{"formula": "RhNi₃(100) surface", "sg": "I4/mmm, #139", "case": "3.5 Å thin film", "xc": "vdW-DF2", "workfunction [eV]": 5.4}